First-principles data

an O vacancy with 2 N in place of 2 O beside it near the interface of orthorhombic Hf0.5Zr0.5O2(100) on amorphous SiO2, 0.7 Å into the orthorhombic Hf0.5Zr0.5O2 from interface 1
functional: TASK
remark: one site in one model; involves a charge at which two N have bonded as N2 or its anion; the defect moves or rebonds away from this site; includes a wider rearrangement of the stack; the same calculation in HSE06 missed its lab check
trap level Et(+4/+3) referenced to EV of orthorhombic Hf0.5Zr0.5O2: 1.90 eV
trap level Et(+3/0) referenced to EV of orthorhombic Hf0.5Zr0.5O2: 2.86 eV